Calculated properties

ZrMnO<sub>4</sub> in #14, at the lattice parameters of TiMnO<sub>4</sub> | r2SCAN meta-GGA | CBM effective mass 0.60 mₑ